compound & symmetry & case & functional & remark & result \\
\hline
bare Ru(0001) surface & - & band of the in-plane vibration of H bonded to three Ru (the lower in wavenumber of 2 such; one mode per cell) at the reacting site after the step N2H4 → NHNH2* + H* (N2H4 dissociates at a bond to H), cell area 1.0 nm² & rev-vdW-DF2 & such values missed their lab check in r2SCAN+rVV10; the product may have lower forms & ω_harm 753 cm-1 \\
perovskite CaTiO3 & - & (001) film clamped to the lattice of SrRuO3, space group Pmn21, pseudocubic axes a ≤ b & PBEsol on r2SCAN+rVV10 geometries & not checked against measurements & average BEC of Ca along a 2.50 e; mean Ca BEC along b 2.50 e; average Born effective charge of Ca along the c axis 2.40 e; average BEC of Ti along a 5.90 e; mean Ti BEC along b 5.90 e; average Born effective charge of Ti along the c axis 6.79 e \\
the reaction I2* → 2 I* on Si-terminated NbSi2(10-12) & - & - & rev-vdW-DF2 & this method missed its lab check; the saddle is mainly another motion than the bond's breaking & forward activation barrier from the adsorbed reactant 0.03 eV; E_a,app (from the gas-phase reactant) -0.71 eV \\
polar orthorhombic (space group No. 29) HfO2 co-substituted with Al (6.25% of cation sites) and Si (3.12% of cation sites) plus compensating O-site vacancies (1.56% of O sites) & - & unstressed, disorder represented by a single Hf29Al2SiO63 quasirandom cell & HSE06 & not checked against measurements; the polar phase is strongly distorted; uncertain, as one strain is very soft & bulk modulus K (VRH) 178 GPa; arithmetic mean of the Voigt and Reuss shear moduli 64 GPa \\
wurtzite GaN with Sc on 41.7% of the cation sites, with the dopants filling adjacent basal planes in turn & - & stress-free, Ga28Sc20N48 cell & r2SCAN & the same calculation in r2SCAN+rVV10 missed its lab check & optical dielectric constant normal to the c-axis 5.90; ε_∞,∥ 5.87 \\
Ga(C5H5N)(H2O)5³⁺ (aq) & - & octahedral, singlet, ligand bound by 1 ring N; ligand, in any protonation state: pyridine & ωB97M-V/SMD//B3LYP-D4 with no outer waters & - & IAO net charge q(Ga) 1.38 e; intrinsic atomic orbital charge on the pyridine ligand 0.35 e; IAO charge per coordinated H2O (avg.) 0.25 e; most positive IAO partial charge among the hydrogen atoms 0.457 e \\
gaseous SiMe(NH2) & - & name: amido(methyl)silicon & CCSD(T)//ωB97X-D3(BJ) & not checked against measurements & vertical ionization potential 8.41 eV; adiabatic IE 7.97 eV \\
In2O3 in the amorphous state & - & hydroxyl's O at an O vacancy holding two H (charge +2) & LAK on r2SCAN geometries & such values missed their lab check; a learned potential made the glass & mean magnitude of the ¹⁷O quadrupolar coupling constant C_Q over 4 sites 5.88 MHz; minimum absolute nuclear quadrupole coupling constant C_Q of oxygen-17 among 4 sites 5.49 MHz; maximum absolute nuclear quadrupole coupling constant C_Q of oxygen-17 among 4 sites 6.23 MHz; 1σ scatter of absolute ¹⁷O C_Q values over 4 sites 0.33 MHz \\
AlN(0001)-(2×2):H with N adatoms & - & reaction Mg(C5H5)2(g) + H* → MgC5H5* + C5H6(g) (exchange with a surface group; the molecule's C atom bonds to the surface group's H atom, and the rest of the molecule stays on the surface) at a surface N adatom, 1.00 nm² surface cell & rev-vdW-DF2//r2SCAN+rVV10 & not checked against measurements; a higher saddle may lie on the way; the saddle covers only a later part of the step & activation barrier from the start of the path 1.10 eV; energy of the transition state above the separated reactants 0.52 eV; barrier for the back reaction of the adsorbed products 0.59 eV; energetic span of the reaction path, desorption included (largest rise from any state to a later one) 1.10 eV \\
hydroxylated α-quartz SiO2(0001) (9.7 geminal silanols/nm²) & - & etch step (*O)2SiF2 + HBr(g) → (*O)SiBrF2 + *OH (HBr breaking the Si-O back bond), 1.44 nm² surface cell & r2SCAN+rVV10 & - & zero-point vibrational energy (ZPVE) correction to the barrier height from the adsorbed state 0.08 eV; zero-point energy correction to the TS energy with respect to the isolated reactants 0.13 eV; ZPE correction to the reactant adsorption energy 0.05 eV; zero-point energy correction to the reaction energy relative to the separated reactants 0.13 eV \\
Ru9Zn7Sb8 & Fm-3m, #225 & r²SCAN geometry & r2SCAN & - & average Fermi velocity 3.21 ×10⁵ m/s \\
HfO2 & P21/c & baddeleyite structure, axes a < b < c, β = 100°, in uniaxial strain normal to (001), lateral lattice held & HSE06 on r2SCAN geometries & not checked against measurements & σ_ideal (uniaxial strain, est. at r2SCAN ε_peak) 16.7 GPa \\